First-principles data

formula & space group & system & functional & result \\
\hline
ordered In0.75Al0.25P & P-43m & - & r2SCAN meta-GGA & volume 24 Å³ per atom \\
SrLa2Co2ThO8 & P4/mmm & (103) slab & r2SCAN meta-GGA & surface energy 0.9 J/m2 \\
ZnP6ON10 & C2/m & H interstitial (H_i) & the study of a defect in DD-RSH-CAM (with r2SCAN+rVV10's lattice and size correction) & H_i donor transition level below the CBM, calculated with DD-RSH-CAM 2.27 eV; defect acceptor level above the VBM (DD-RSH-CAM) 4.08 eV; DD-RSH-CAM depth of the defect's deepest level from the nearer band edge 2.27 eV; formation energy of interstitial H⁺ with the Fermi level at the valence band maximum (DD-RSH-CAM, H2 gas reference) -2.54 eV \\
SrBeF4 & P2_1/c & - & r2SCAN meta-GGA & E_f -3.9 eV per atom \\